{"formula": "α-cristobalite SiO2(101) with 4.9 single silanols per nm²", "case": "band of the O-H stretch of hydrogen-bonded OH bonded to Si (the higher in wavenumber of 2 such; one mode per cell) at the reacting site before the step Sn-O-H* + HfCl4 → Sn-O-HfCl3* + HCl (earlier: SnCl4 binds at O-H and loses Cl as HCl, then H2O replaces the grafted group's Cl with OH, releasing HCl (three times)), 1.6 nm² cell", "xc": "DFT (PBEsol)", "average length of the bonds undergoing the stretching vibration [Å]": 0.998}
{"formula": "antipolar orthorhombic (Pbca) Hf0.5Zr0.5O2 with Si on 6.25% of the cation sites and uncompensated vacancies on 1.56% of the O sites", "case": "stress-free, one quasi-random Hf15Zr15Si2O63 cell", "xc": "DFT-LDA", "remark": "not checked against measurements", "energy relative to the polar o-phase (Pca2_1) [meV per formula unit]": 14.7}
{"formula": "Al3Ni2", "sg": "P-3m1", "case": "N at a vacancy of Ni near Ni on Al's site, replacing one 1a Al atom", "xc": "DFT (PBEsol)", "remark": "not checked against measurements", "formation energy relative to that of off-center N on Al's site, at the 1a Al site [eV]": -0.83}
{"formula": "fluorinated α-Al2O3(0001), with 10.2 F per nm²", "case": "top Al atom (originally bonded to 3 F and 3 O) carrying 2 I (the surface has 2 F fewer), in a rebuilt form of the surface, 1.37 nm² cell", "xc": "r2SCAN+rVV10", "remark": "a state may be metastable; the surface has many rebuilt forms, and lower ones may exist", "outward relaxation of the Al atom [Å]": 0.04}
{"formula": "surface-hydroxylated m-ZrO2(-111) (4.5 OH_br/nm²)", "case": "surface Zr atom (bonded to 6 O, and to N of the adsorbate; 1.1 Å below the adsorbate-free surface's top heavy atom) beside the adsorbed product of the step O-H* + Ta(NtBu)(NEt2)3 → O-Ta(NtBu)(NEt2)2* + HNEt2, θ = 0.75 nm⁻²", "xc": "PBEsol ΔSCF on r2SCAN+rVV10 geometries", "remark": "its lab check passed, but had no case like this; its calibration, in a metal, may not carry over; the product may have lower forms; less sure for a transition metal in a compound", "BE(Zr 3d5/2) relative to E_vac of the surface prior to adsorption (single-line experimental calibration) [eV]": 185.78}
{"formula": "adsorbed SiH2Cl on the silicon-terminated (110) surface of Mo3Si already bearing 3.7 N(CH3)2 per square nanometer", "case": "simulation cell of 1.35 nm² in the surface plane", "xc": "rev-vdW-DF2", "remark": "the layer rearranges into a higher form than its reference, and a lower one may exist; the search may have missed a lower arrangement of the layer", "net charge of the adsorbed species by Bader analysis [e]": -0.47, "ΔΦ (after minus before adsorption) [eV]": 0.63, "highest harmonic vibrational frequency of the adsorbate [cm-1]": 2028}
{"formula": "NTa", "sg": "P-6m2", "case": "interstitial sulfur (S_i), ground-state site, kick-out geometry with S on the N site, S neighbors: 6 Ta and 4 N, matrix N shifted off-lattice, S source gas: S2", "xc": "r2SCAN meta-GGA", "remark": "not checked against measurements; the small cell strains the interstitial, raising its energy", "solution energy without ZPE correction [eV]": 6.15, "dissolution energy including zero-point vibrational energy [eV]": 6.22}
{"formula": "rutile O2Ti", "sg": "P4_2/mnm", "case": "titanium-site iridium (IrTi), net spin moment: 3 μB for charge +2, 2 μB for charge +1", "xc": "r2SCAN meta-GGA", "remark": "depends on the cell's size; such values missed their lab check", "relaxation energy in charge state +2, from the equilibrium geometry of charge state +1 [eV]": 0.69, "Huang–Rhys S of the final charge state +2 after a vertical transition at the geometry of charge state +1": 11, "ħΩ (charge +2, +2/+1 configuration coordinate) [meV]": 49, "relaxation energy in charge state +1, from the equilibrium geometry of charge state +2 [eV]": 0.73, "Huang–Rhys S of the final charge state +1 after a vertical transition at the geometry of charge state +2": 12, "ħΩ (charge +1, +2/+1 configuration coordinate) [meV]": 49}
{"formula": "V_O near the a-La2O3/a-HfO2 interface", "case": "2.3 Å from interface 1 on the amorphous La2O3 side, bonded to 4 La atoms, E_F at the valence-band top of amorphous La2O3, relative to molecular O2", "xc": "HISS", "remark": "one site in one model; not checked against measurements", "formation energy, charge state 0 [eV]": 6.20, "formation energy, charge state -1 [eV]": 10.78}
{"formula": "a-In–Ga–Zn–O with cation ratio In:Ga:Zn = 2:1:3", "case": "In atom (bonded to 4 O; 3.23 Å from the defect) at an O vacancy (charge 0; the missing O was bonded to 3 In and 1 Zn; nearest metals In at 1.7 Å, Zn at 1.9 Å, In at 2.5 Å, In at 2.6 Å and In at 3.2 Å)", "xc": "LAK on r2SCAN geometries", "remark": "such values missed their lab check, which had only other elements; a learned potential made the glass; includes a lasting rearrangement of the glass", "¹¹⁵In nuclear quadrupole coupling constant (C_Q) [MHz]": -323}
{"formula": "gas-phase reaction of Ru(CH2CHCH2)2(cod) and Al(CH3)3 yielding Ru(CH2CHCH2)(CH3)(cod) and Al(CH2CHCH2)(CH3)2", "case": "cod: 1,5-cyclooctadiene", "xc": "transition-state theory with Eckart tunneling on ωB97M-V//ωB97X-D3(BJ)", "remark": "not checked against measurements; part of the path wasn't followed, so the barrier may be higher", "high-pressure-limit log₁₀(reaction efficiency per collision) at 100 °C": -21.3, "high-pressure-limit log₁₀(reaction efficiency per collision) at 200 °C": -18.2, "high-pressure-limit log₁₀(reaction efficiency per collision) at 300 °C": -16.2, "high-pressure-limit log₁₀(reaction efficiency per collision) at 400 °C": -14.7}
{"formula": "amorphous In-Ga-Zn oxide (In:Ga:Zn = 5:1:6)", "case": "O atom (bonded to 3 In and 1 Zn; 3.24 Å from the defect) at an O vacancy with one H 3.2 Å away (charge -1; as H on metal; the missing O was bonded to 1 In, 1 Ga and 1 Zn; the metals nearest to the vacant site are In at 1.7 Å, In at 2.0 Å, In at 2.3 Å, Zn at 2.3 Å and Zn at 3.7 Å)", "xc": "r2SCAN meta-GGA", "remark": "such values missed their lab check; a learned potential made the glass; the structure isn't a minimum in HSE06; metals trap two of the electrons, and in HSE06 such forms are almost never as stable as charge +1", "NQCC C_Q for ¹⁷O [MHz]": -2.40, "quadrupolar asymmetry": 0.48}
{"formula": "uncoated NiAl(110) substrate", "case": "ordered monolayer of the phosphonic acid C6H7O3P (R-PO(OH)2 → RPO3* + H2, R = phenyl), molecules packed at 3.46 per nm², 2 to a cell", "xc": "rev-vdW-DF2", "remark": "not checked against measurements", "substrate workfunction (WF) before SAM deposition [eV]": 4.91}
{"formula": "Si", "sg": "Fd-3m", "case": "Ge substituting for Si at the 90° Shockley partial, Burgers vector 1/6⟨112⟩, line along ⟨110⟩, glide plane (111), core structure: glide set, with the single-period reconstruction, one defect per 15.4 Å of line", "xc": "r2SCAN meta-GGA", "shortest interatomic distance from Ge in the bulk crystal (charge state 0) [Å]": 2.39, "Löwdin atomic charge on Ge in the bulk (q = 0) [e]": -0.08, "ΔV_rel (bulk, q = 0) [Å^3]": 2.2}
{"formula": "polar orthorhombic (Pca21) Hf0.25Zr0.75O2 with Mg on 6.25% of the cation sites and compensating vacancies on 3.12% of the O sites", "case": "stress-free, one quasi-random Zr23Hf7Mg2O62 cell, uniform polarization reversal with oxygen crossing the cation planes, through Pbcm", "xc": "r2SCAN+rVV10", "saddle-point volume per cation site [Å^3]": 33.02, "calculated energy gap (at the transition state) [eV]": 3.81}
{"formula": "Ti", "sg": "P6_3/mmc", "case": "suspended 0.87 nm diameter [2-1-10]-oriented nanowire, 10-atom repeat unit", "xc": "RPBE on rescaled r2SCAN geometries", "remark": "functionals differ widely on its moments", "largest local magnetic moment on any atom [μ_B]": 0.72, "lowest signed atom-resolved magnetic moment (positive along the largest moment) [μ_B]": -0.72, "net magnetic moment per 10-atom cell (sum of atomic moments) [μ_B]": 0.01}
{"formula": "CH2 adsorbed on Ir(111) precovered with 1.9 hfac per nm²", "case": "1.61 nm² cell, hfac: hexafluoroacetylacetonate", "xc": "RPBE//rev-vdW-DF2", "remark": "the same calculation in rev-vdW-DF2 missed its lab check on clean surfaces; an adsorbed state may be short-lived; the clean surface's cell may differ in width", "change in adsorption energy relative to the clean surface (positive = weaker binding) [eV]": 0.12}
{"formula": "a-HfO2 with OH coverage of 6.7 nm⁻²", "case": "Cl atom (in Cl4Ta; bonded to Ta, and to Hf of the surface) of the adsorbed product of the step O-H* + TaCl5 → O-TaCl4* + HCl, θ = 0.84 nm⁻²", "xc": "HSE06 ΔSCF on r2SCAN+rVV10 geometries", "remark": "its lab check passed, but had no case like this; one small patch, and a learned potential made the glass; the product may have lower forms", "BE(Cl 2p3/2) relative to E_vac of the surface prior to adsorption (single-line experimental calibration) [eV]": 203.40}
{"formula": "reaction chd* → cyclo[CH2CHCHCHCHCH]* + H* on Ru(0001) precovered with 1.9 (Cp) per nm²", "case": "1.59 nm² cell, chd: 1,3-cyclohexadiene", "xc": "rev-vdW-DF2", "remark": "this method missed its lab check on clean surfaces' barriers", "E_a from the adsorbed reactant [eV]": 0.10}
{"formula": "gaseous Ru(vtms)(CO)3", "case": "name: tricarbonyl(vinyltrimethylsilane)ruthenium", "xc": "binary-encounter-Bethe (BEB) theory on Hartree-Fock orbitals with an ωB97M-V threshold", "remark": "not checked against measurements", "electron-impact total ionization cross section (TICS) at 8 eV [Å²]": 0.0631, "electron-impact total ionization cross section (TICS) at 10 eV [Å²]": 0.529, "electron-impact total ionization cross section (TICS) at 12 eV [Å²]": 1.32, "electron-impact total ionization cross section (TICS) at 15 eV [Å²]": 3.48, "electron-impact total ionization cross section (TICS) at 20 eV [Å²]": 8.87, "electron-impact total ionization cross section (TICS) at 30 eV [Å²]": 18.1}
{"formula": "ordered Hf0.5Zr0.5O2", "sg": "Pc", "case": "gallium–vacancy complex (GaHf–VO), on the O sublattice with 2 Hf and 1 Zr neighbours, average bond length 2.11 Å, total magnetization 0 μB for q = +1 and 1 μB for q = 0, in a metastable structure at q = +1", "xc": "HSE06 hybrid DFT", "remark": "one charge is never the lowest (negative U); the host also self-traps holes; such energies were too low in their lab check", "vertical luminescence energy for valence-band hole capture, initial defect charge 0 [eV]": 2.65, "vertical photoionization energy for hole emission from charge state +1 [eV]": 5.27}
{"formula": "CoSi2", "sg": "Fm-3m", "case": "vacancy-mediated calcium diffusion, Si-site species + V_Si pair, chemical-potential range cut off by elemental precipitation or spontaneous vacancies, stability against other compounds not imposed", "xc": "r2SCAN meta-GGA", "remark": "this method missed its lab check; an upper bound; diffusion in real samples may be far faster", "Q with thermal equilibrium vacancies (Co-rich limit) [eV]": 1.93, "Q with thermal equilibrium vacancies (Si-rich limit) [eV]": 2.55}
{"formula": "interstitial Ni in amorphous La2O3", "case": "q = +2, average of the lowest-energy sites of the cells", "xc": "r2SCAN meta-GGA", "remark": "a learned potential made the glass", "Ni Bader charge [e]": 1.05, "total magnetic moment [μ_B]": 1.3}
{"formula": "a-In–Ga–Zn–O with cation ratio In:Ga:Zn = 1:3:2", "case": "Zn atom (neighbours O at 1.87, 1.92, 1.97 and 2.30 Å; nearest metal Ga at 2.87 Å; 2.61 Å from the defect) at an O vacancy (charge +2; the missing O was bonded to 2 Ga and 1 Zn; nearest metals Ga at 1.9 Å, Zn at 2.6 Å, Ga at 2.6 Å, Ga at 3.3 Å and Zn at 3.4 Å)", "xc": "r2SCAN ΔSCF", "remark": "not checked against measurements; a learned potential made the glass; without the cell's charged background, about 0.2 eV higher per unit of positive charge", "XPS chemical shift ΔE_b of the Zn 2p level relative to its mean in the defect-free film [eV]": 0.03}
{"formula": "additional N atom in a-Ru80P20", "case": "without zero-point correction, top of the lowest-barrier long-range migration path in one cell, ruthenium neighbors at 1.87, 1.89 and 1.93 Å", "xc": "RPBE on rescaled r2SCAN geometries", "remark": "not checked against measurements; for H in metallic glasses such barriers are mostly above the measured ones; a learned potential made the glass", "permeation activation energy (per atom, referenced to gas-phase N2) [eV]": 2.01, "energy barrier to diffusion E_diff [eV]": 1.30}
{"formula": "tetragonal rutile O2Sn", "case": "tin-site nickel (NiSn), ground-state structure at each charge state q", "xc": "DD-r2SCAN", "remark": "not checked against measurements", "relaxation volume for q = -2, E_F at the VBM [Å^3]": 1.2, "relaxation volume for q = -2, E_F at the CBM [Å^3]": -16.0}
{"formula": "Ta2N", "sg": "P-31m", "case": "B migration by the interstitial mechanism, at rest B takes a site of N and pushes that atom out, in the fastest direction, within the (001) plane, under 1 bar each of B2H6 and H2, as if the solution stayed dilute and no compound formed", "xc": "r2SCAN+rVV10 + harmonic transition-state theory on rescaled r2SCAN geometries and vibrations", "remark": "not checked against measurements; the lowest interstitial has a host atom off its site, which may take a high barrier to reach; in the undisturbed crystal it would dissolve less, bind to vacancies more strongly and perhaps move faster; reaching this path from the most stable site may cost more; beyond the dilute limit, so only a formal value", "log₁₀[Φ/(atoms m⁻¹ s⁻¹)] at 100 °C": -12.7, "log₁₀[Φ/(atoms m⁻¹ s⁻¹)] at 400 °C": 5.1, "log₁₀[Φ/(atoms m⁻¹ s⁻¹)] at 800 °C": 13.5}
{"formula": "the aqueous cleavage of the Si-Si bond of SiH3-SiH3 (a cluster model of silicon) by HF", "case": "1 further explicit water, etchant at 1 mol/L, direct path with no adduct", "xc": "ωB97M-V/SMD//B3LYP-D4", "remark": "this method missed its lab check; a structure keeps a stray imaginary mode", "electronic energy of the transition state relative to the separated reactants (Si-F forms, Si-Si breaks and 2 H transfers) [kJ/mol]": 105.0}
{"formula": "P occupying a lattice site of Si with additional H near the interface between a film of HfO2 and its Si(001) substrate", "case": "0.4 Å deep in Si, interface 1, top HfO2/Si(001) interface", "xc": "HISS", "remark": "one site in one model; shallow levels aren't counted; the passivant doesn't stay bonded at the defect; includes a wider rearrangement of the stack", "stable charge state at the Si VBM [e]": 2, "q(E_F = E_C), Si [e]": -2}
{"formula": "MoO2(OH)-NHMoO2OH + OH⁻ reaction in water (Mo–N cleavage, cluster model of an oxidized Mo nitride surface)", "case": "3 additional explicit water molecules, 1 M etchant, hydrolysis", "xc": "ωB97M-V/C-PCM//B3LYP-D4", "remark": "this method missed its lab check; the change with temperature is unreliable; the metal has fewer neighbors than in many solids, so may react far more easily than its film; the metal may hold too few waters; ωB97M-V's barriers on metals are below measured ones; forms with a further bridge, which can be much lower, were left out", "lg(k/s⁻¹) per bond from Eyring theory at 80 °C and c(etchant) = 1 mol/L": 12.9}
{"formula": "amorphous gallium-zinc oxide (1:2 Ga:Zn)", "case": "O atom (bonded to 2 Ga and 1 Zn; 2.32 Å from the defect) at interstitial H (charge -1; as a hydroxyl; nearest metals Ga at 2.3 Å, Zn at 2.4 Å, Ga at 2.6 Å, Ga at 2.7 Å and Zn at 2.8 Å)", "xc": "HSE06 on r2SCAN geometries", "remark": "such values missed their lab check; a learned potential made the glass; it may ionize in a larger cell; metals trap two of the electrons, and in HSE06 such forms are almost never as stable as charge +1", "NQCC C_Q for ¹⁷O [MHz]": 4.35}
{"formula": "transition state of the gas-phase ligand exchange Mo(CH2CHCH2)Cp(CO)2 + SiH3N(CH3)2 → Mo(N(CH3)2)Cp(CO)2 + SiH3CH2CHCH2", "case": "reaction path with 2S+1 = 1", "xc": "ωB97X-D3(BJ)", "imaginary frequency magnitude [cm-1]": 198, "sum of Hirshfeld charges on the atoms of the first reactant [e]": 0.24}